* hexagonal Ti<sub>3</sub>P<sub>2</sub>S<sub>3</sub> (P-62m): DFT-PBE volume 16.9 Å³ per atom